{"compound": "HgLiNaBr4", "space_group": "Imma, no. 74", "method": "r2SCAN+rVV10", "average Bader volume per Na atom [Å3]": 9.0, "average Bader volume per Li atom [Å3]": 4.0, "average Bader volume per Hg atom [Å3]": 26.6, "average Bader volume per Br atom [Å3]": 38.5}
{"compound": "AuSb3", "space_group": "R-3m, no. 166", "method": "r2SCAN+rVV10", "density of states at the Fermi level [per eV per atom]": 0.45}